First-principles data

Crystal  Space group  Functional  Remark  Result
Ta2SnY2PbO12  P2/c  a fit to the RPA's screening (on r²SCAN's bands)  -  screening wave vector 1.41 Å⁻¹
tetragonal GeO2 (100) covered by tetragonal Mo2N (001)  -  r²SCAN+rVV10 with HSE06 band edges  this method failed a lab check: a barrier's change between two metals on one substrate  n-type SBH 0.00730 eV; p-type SBH 3.74 eV
Fm-3m VN(100) on Immm Li2PdO2(011)  -  r²SCAN+rVV10  -  shortest nearest-neighbour distance across the interface 1.93 Å; interface dipole 1.35 eV
cubic RbI (100)/hexagonal MoS2 (0001) heterojunction  -  r²SCAN+rVV10 with HSE06 band edges  -  VBO (RbI − MoS2) -0.299 eV; CBO (RbI − MoS2) 2.86 eV
Pnnm In4Se3(010) on P21/c As2S3(010)  -  r²SCAN+rVV10  -  interface separation energy 0.179 J/m2; shortest nearest-neighbour distance across the interface 3.05 Å; interface dipole 0.423 eV
trigonal Ta2C (01-11)/cubic BP (110) stack  -  r²SCAN+rVV10  -  shortest nearest-neighbour distance across the interface 1.78 Å; interface dipole -0.866 eV
Re (0001) bonded to ZnWO4 (010)  -  r²SCAN+rVV10 with HSE06 band edges  -  n-type SBH 0.572 eV
SiC (100) (F-43m)/orthorhombic Ba2PdF6 (100) heterojunction  -  r²SCAN+rVV10 with HSE06 band edges  -  VBO (SiC − Ba2PdF6) 1.56 eV; CBO (SiC − Ba2PdF6) -0.246 eV